{"formula": "tetragonal CuNi4Y2P3", "sg": "P-4m2, #115", "case": "neutral Va_Cu center, 40-atom cell", "xc": "DFT (r2SCAN)", "average outward displacement of the defect's nearest neighbors [Å]": -0.245, "largest displacement of a host atom [Å]": 0.246}
{"formula": "orthorhombic Al2Cr", "sg": "Cmcm, #63", "case": "neutral Va_Cr center, 48-atom cell", "xc": "DFT (r2SCAN)", "average outward displacement of the defect's nearest neighbors [Å]": -0.036, "largest displacement of a host atom [Å]": 0.223}
{"formula": "trigonal Ga8P3As2Sb3", "sg": "P3m1, #156", "case": "neutral Ga_Sb center (site 3 of 3), 48-atom cell", "xc": "DFT (r2SCAN)", "average outward displacement of the defect's nearest neighbors [Å]": -0.170, "largest displacement of a host atom [Å]": 0.199}
{"formula": "rhombohedral ZrHfAsP", "sg": "R3m, #160", "case": "neutral Va_Zr center, 28-atom cell", "xc": "DFT (r2SCAN)", "average outward displacement of the defect's nearest neighbors [Å]": -0.004, "largest displacement of a host atom [Å]": 0.101}
{"formula": "monoclinic GaIn2As3", "sg": "Pm, #6", "case": "neutral In_Ga center (site 1 of 2), 24-atom cell", "xc": "DFT (r2SCAN)", "average outward displacement of the defect's nearest neighbors [Å]": 0.121, "largest displacement of a host atom [Å]": 0.131}
{"formula": "In7P4As2Sb", "sg": "Cm", "case": "neutral In-on-P antisite (site 4 of 4), 42-atom cell", "xc": "DFT (r2SCAN)", "average outward displacement of the defect's nearest neighbors [Å]": 0.162, "largest displacement of a host atom [Å]": 0.170}
{"formula": "monoclinic NiCu2SiO5", "sg": "C2/m, #12", "case": "neutral Ni_Cu center (4-fold site), 36-atom cell", "xc": "DFT (r2SCAN)", "average outward displacement of the defect's nearest neighbors [Å]": -0.063, "largest displacement of a host atom [Å]": 0.088}
{"formula": "tetragonal Ga3ZnCo4", "sg": "P4/mmm, #123", "case": "neutral Va_Zn center, 32-atom cell", "xc": "DFT (PBEsol)", "average outward displacement of the defect's nearest neighbors [Å]": -0.066, "largest displacement of a host atom [Å]": 0.078}